Computed values

TiCoGa5 (P4/mmm); DFT-r2SCAN; unscreened plasma frequency 4.8 eV; root-mean-square Fermi velocity 0.60 ×10⁶ m/s; ω_log 17 meV; λ-weighted rms phonon frequency √⟨ω²⟩ 20 meV; product λ⟨ω²⟩ of electron-phonon coupling strength and mean-square phonon energy 160 meV²; phonon energy at which the cumulative electron-phonon coupling λ(ω) reaches half its total 18 meV